Simulation summary

TaTiSi₄ in F222
functional: HSE06
average DOS within approximately ±0.4 eV of the Fermi level: 0.217 states/eV per atom
maximum zone-centre vibrational frequency of the computational cell: 428.7 cm-1
energy of mixing ΔE_mix (reference states: TiSi₂ and TaSi₂, both in space group Fddd): -18.73 meV atom⁻¹

CuAu₅Ga₂ in I4/mmm
functional: PBEsol
average DOS within approximately ±0.4 eV of the Fermi level: 0.298 states/eV per atom
maximum zone-centre vibrational frequency of the computational cell: 173.1 cm-1

ZrMoN2 in P312
functional: r2SCAN
average DOS within approximately ±0.4 eV of the Fermi level: 0.320 states/eV per atom

In₅Ga₂N₃As₄ in R3m
functional: HSE06
average DOS within approximately ±0.4 eV of the Fermi level: 0.088 states/eV per atom

In₂GaBSb₂P₂ in Pmm2
functional: r²SCAN+SOC
average DOS within approximately ±0.4 eV of the Fermi level: 0.125 states/eV per atom
energy of mixing ΔE_mix (reference states: In₂GaBSb₄ and In₂GaBP₄, both in space group Pmm2): 84.27 meV atom⁻¹

Ba₃SrGa₄Si₄ in P6̄m2, -0.75% uniaxial strain along [0001]
functional: r2SCAN
average DOS within approximately ±0.4 eV of the Fermi level: 0.401 states/eV per atom
energy relative to the unstrained structure: 0.399 meV atom⁻¹
σ (uniaxial, tension positive): -0.626 GPa

Au4In7Sb in P-43m
functional: r²SCAN+SOC
remark: doubtful
average DOS within approximately ±0.4 eV of the Fermi level: 0.287 states/eV per atom

Ir₈PdPt in P4/m
functional: PBEsol
average DOS within approximately ±0.4 eV of the Fermi level: 1.060 states/eV per atom
Hill-averaged shear modulus GH: 198.9 GPa
VRH Young's modulus: 503.0 GPa
maximum zone-centre vibrational frequency of the computational cell: 211.6 cm-1
energy of mixing ΔE_mix (reference states: Ir₄Pt and Ir₄Pd, both in space group I4/m): -0.067 meV atom⁻¹
VRH Poisson's ratio: 0.264